Calculated properties

According to r2SCAN+U+rVV10, the (100) facet of tetragonal CaCuF$_{4}$ (calcium copper fluoride) [I4/mcm, #140] has a surface energy γ of 0.78 J m⁻².
At the DFT (r2SCAN) level, the (111) facet of orthorhombic NbNiAs (niobium nickel arsenide) [Pnma, #62] (nonmagnetic calculation) shows a surface energy γ of 1.66 J m⁻².
According to DFT (r2SCAN), the (301) surface of PrRu4As12 [Im-3] has a surface energy γ of 1.28 J m⁻².
At the DFT (r2SCAN) level, the (101) facet of orthorhombic Ba$_{4}$MgTa$_{10}$O$_{30}$ (barium magnesium tantalum oxide) [Imm2, #44] shows a surface energy γ of 1.26 J m⁻².
At the DFT (r2SCAN) level, the (010) surface of Hf5ZrN6 [C2/m] shows a surface energy γ of 1.63 J m⁻².
According to DFT (r2SCAN), the (041) facet of orthorhombic intermetallic GdMg$_{2}$Au [Cmcm, #63] has a surface energy γ of 1.03 J m⁻².
According to r2SCAN+D4, the (10$\bar{2}$) facet of monoclinic Bi$_{3}$SbS$_{6}$ [P2$_{1}$/m, #11] has a surface energy γ of 0.27 J m⁻².
At the r2SCAN+rVV10 level, the (021) facet of orthorhombic Gd$_{7}$Pt$_{2}$Te$_{2}$ (gadolinium platinum telluride) [Imm2, #44] shows a surface energy γ of 1.04 J m⁻².
At the DFT (r2SCAN) level, the (100) facet of cubic Ba$_{2}$SrSeO$_{6}$ [Fm$\bar{3}$m, #225] shows a surface energy γ of 0.86 J m⁻².
At the r2SCAN+rVV10 level, the (20$\bar{1}$) facet of monoclinic Cu$_{2}$MgIn$_{2}$S$_{5}$ (copper magnesium indium sulfide) [Cm, #8] shows a surface energy γ of 0.74 J m⁻².
According to DFT (r2SCAN), the (113) surface of MgPd5Te [P4/mmm] has a surface energy γ of 1.19 J m⁻².
According to DFT (r2SCAN), the (012) facet of orthorhombic Pr$_{3}$BiO$_{4}$Br$_{4}$ [Pmm2, #25] has a surface energy γ of 0.40 J m⁻².